Calculated properties

LDA gives cubic AlInO₃ (space group Pm3̄m, no. 221) a density of states within about 0.2 eV of the Fermi level of 0.287 states/eV per atom. PBE predicts that HfN (space group Fm-3m) (on the lattice of TiN) has a density of states within about 0.2 eV of the Fermi level of 0.251 states/eV per atom and a mean Fermi velocity of 12.54 10⁵ m/s. PBEsol gives hexagonal AgAl₂Cu (space group P6̄m2, no. 187) (+2% equibiaxial strain in (101̄0)) a density of states within about 0.2 eV of the Fermi level of 0.255 states/eV per atom, an energy relative to the unstrained cell of 7.489 meV/atom and a mean in-plane stress, positive in tension of 3.835 GPa. PBEsol predicts that tetragonal In₃N₂Sb (space group I4̄m2, no. 119) has a density of states within about 0.2 eV of the Fermi level of 0.307 states/eV per atom, a shear modulus (Hill average) of 6.98 GPa, a Young's modulus (Hill average) of 20.36 GPa, an elastic constant C11 of 95.29 GPa, an elastic constant C12 of 76.66 GPa and an elastic constant C13 of 77.76 GPa.